DFT results

| crystal | case | functional | remark | result |
|---|---|---|---|---|
| gaseous PtBr4⁻ | doublet, anion of: platinum tetrabromide | ωB97X-D3(BJ) | - | Hirshfeld charge on the Pt atom 0.26 e; least positive Hirshfeld charge on one Br atom -0.38 e; most positive Hirshfeld charge on one Br atom -0.25 e; Hirshfeld spin population on the Pt atom 0.62; lowest Hirshfeld spin population on one Br atom 0.00; highest Hirshfeld spin population on one Br atom 0.20 |
| gaseous PtH2⁺ | doublet, cation of: platinum dihydride | ωB97X-D3(BJ) | - | Hirshfeld charge on the Pt atom 0.83 e; Hirshfeld charge on each H atom 0.09 e; Hirshfeld spin population on the Pt atom 0.95; Hirshfeld spin population on each H atom 0.03 |
| gaseous PtO3⁺ | doublet, cation of: platinum trioxide | ωB97X-D3(BJ) | - | Hirshfeld charge on the Pt atom 1.02 e; Hirshfeld charge on each O atom -0.01 e; Hirshfeld spin population on the Pt atom 0.17; lowest Hirshfeld spin population on one O atom -0.80; highest Hirshfeld spin population on one O atom 0.81 |
| gaseous PtI | name: platinum monoiodide | ωB97X-D3(BJ) | - | Hirshfeld charge on the Pt atom 0.21 e; Hirshfeld charge on the I atom -0.21 e; Hirshfeld spin population on the Pt atom 0.94; Hirshfeld spin population on the I atom 0.06 |
| gaseous Pt(cod)⁻ | doublet, anion of: (1,5-cyclooctadiene)platinum | ωB97X-D3(BJ) | - | Hirshfeld charge on the Pt atom -0.50 e; Hirshfeld charge on the 1,5-cyclooctadiene ligand -0.50 e; Hirshfeld spin population on the Pt atom 0.89; Hirshfeld spin population on the 1,5-cyclooctadiene ligand 0.11 |
| gaseous Pt(C2H4)(CO)3 | name: tricarbonyl(ethylene)platinum | ωB97X-D3(BJ) | - | Hirshfeld charge on the Pt atom 0.18 e; Hirshfeld charge on the ethylene ligand -0.02 e; least positive Hirshfeld charge on one carbonyl ligand -0.06 e; most positive Hirshfeld charge on one carbonyl ligand -0.05 e |
| gaseous PtS2⁻ | doublet, anion of: platinum disulfide | ωB97X-D3(BJ) | - | Hirshfeld charge on the Pt atom -0.11 e; least positive Hirshfeld charge on one S atom -0.45 e; most positive Hirshfeld charge on one S atom -0.44 e; Hirshfeld spin population on the Pt atom 0.49; lowest Hirshfeld spin population on one S atom -0.29; highest Hirshfeld spin population on one S atom 0.80 |
| gaseous PtCl4⁺ | doublet, rearranged, cation of: platinum tetrachloride | ωB97X-D3(BJ) | a ground state's spin is unsure | Hirshfeld charge on the Pt atom 0.51 e; least positive Hirshfeld charge on one Cl atom -0.03 e; most positive Hirshfeld charge on one Cl atom 0.23 e; Hirshfeld spin population on the Pt atom 0.51; lowest Hirshfeld spin population on one Cl atom 0.00; highest Hirshfeld spin population on one Cl atom 0.44 |
| gaseous Pt(acac)⁺ | singlet, cation of: (acetylacetonato)platinum | ωB97X-D3(BJ) | - | Hirshfeld charge on the Pt atom 0.66 e; Hirshfeld charge on the acetylacetonato ligand 0.34 e |
| gaseous PtI⁺ | triplet, cation of: platinum monoiodide | ωB97X-D3(BJ) | the ion may have a lower form | Hirshfeld charge on the Pt atom 0.59 e; Hirshfeld charge on the I atom 0.41 e; Hirshfeld spin population on the Pt atom 1.17; Hirshfeld spin population on the I atom 0.83 |
| gaseous Pt(MeCp)⁻ | singlet, rearranged, anion of: (methylcyclopentadienyl)platinum | ωB97X-D3(BJ) | - | Hirshfeld charge on the Pt atom -0.41 e |
| gaseous Pt(CO)4⁺ | doublet, cation of: tetracarbonylplatinum | ωB97X-D3(BJ) | - | Hirshfeld charge on the Pt atom 0.36 e; Hirshfeld charge on each carbonyl ligand 0.16 e; Hirshfeld spin population on the Pt atom 0.49; Hirshfeld spin population on each carbonyl ligand 0.13 |